First-principles data

SevenNet-0 (machine-learned potential) run on CaCo2BP in I4mm, point defect Pd_Co, substituted fraction x = 1/10 finished: ΔE_sub = 0.39 eV